{"compound": "intermetallic SrPdAuGa2", "space_group": "Cmme", "method": "PBEsol", "electronic DOS in a window of about ±0.4 eV centered on the Fermi energy [states/eV per atom]": 0.501}
{"compound": "intermetallic Hf2PdNi3Al2", "space_group": "P-4m2", "system": "neutral antisite Pd on the Ni sublattice (site 1 of 3), periodic cell with 32 atoms", "method": "HSE06", "electronic DOS in a window of about ±0.4 eV centered on the Fermi energy [states/eV per atom]": 0.468}
{"compound": "Ti5Al2C3", "space_group": "R-3m", "system": "In substituting for Al, 16.7% In", "method": "SCAN", "electronic DOS in a window of about ±0.4 eV centered on the Fermi energy [states/eV per atom]": 0.329}
{"compound": "Mg3Ir2ZnSi2 (magnesium iridium zinc silicide)", "space_group": "P3m1", "system": "Mn incorporated on the Mg sublattice (next to 4 Ir, 4 Mg and 3 Si), substitution level 1/12", "method": "HSE06", "electronic DOS in a window of about ±0.4 eV centered on the Fermi energy [states/eV per atom]": 0.210, "electron spin polarization in an energy window around EF [%]": 9.97, "total magnetic moment per cell [μ_B]": 4.38, "largest local spin magnetic moment μ_spin [μ_B]": 4.401}
{"compound": "Ga12Al4AsN13P2", "space_group": "P3m1", "system": "far pair", "method": "AM05", "electronic DOS in a window of about ±0.4 eV centered on the Fermi energy [states/eV per atom]": 0.040}
{"compound": "Mg3Ni4P4 (magnesium nickel phosphide)", "space_group": "C2/m", "method": "AM05", "electronic DOS in a window of about ±0.4 eV centered on the Fermi energy [states/eV per atom]": 0.423}
{"compound": "Ge3Sb2SeTe5", "space_group": "Cm", "system": "neutral Te vacancy (site 5 of 5), 33-atom cell", "method": "r2SCAN+SOC", "electronic DOS in a window of about ±0.4 eV centered on the Fermi energy [states/eV per atom]": 0.366}
{"compound": "HfWO4 (hafnium tungsten oxide)", "space_group": "I4_1md", "method": "MS-PBEl", "electronic DOS in a window of about ±0.4 eV centered on the Fermi energy [states/eV per atom]": 0.368}